Simulation summary

We ran DFT-PBEsol on VAlO3 in R-3 (-4.5% biaxial strain in the (0001) plane) and found that its relative change in the (0001) interplanar spacing is 3.551 %. We ran r2SCAN+D3(BJ) on a sheet of HgGeTe2 (+2.4% biaxial strain in its plane) (remark: doubtful) and found that its electron affinity (EA) is 5.10 eV.